Computed values

Crystal; Symmetry; Functional; Result
YPt2Ge2; P4/nmm; DFT (r2SCAN); "average atomic basin volume of yttrium from Bader analysis 15.7 Å^3; average atomic basin volume of platinum from Bader analysis 23.0 Å^3; average atomic basin volume of germanium from Bader analysis 15.2 Å^3"
YMg2Ga9; P4/mmm; DFT (r2SCAN); "average atomic basin volume of yttrium from Bader analysis 15.2 Å^3; average atomic basin volume of magnesium from Bader analysis 6.1 Å^3; average atomic basin volume of gallium from Bader analysis 21.2 Å^3"
CsAgCrCl6; C2; r²SCAN+U+rVV10; "average atomic basin volume of cesium from Bader analysis 38.6 Å^3; average atomic basin volume of silver from Bader analysis 16.8 Å^3; average atomic basin volume of chromium from Bader analysis 9.1 Å^3; average atomic basin volume of chlorine from Bader analysis 30.2 Å^3"
VMo2Cr; P4/mmm; DFT (r2SCAN); "average atomic basin volume of vanadium from Bader analysis 10.3 Å^3; average atomic basin volume of molybdenum from Bader analysis 16.8 Å^3; average atomic basin volume of chromium from Bader analysis 11.8 Å^3"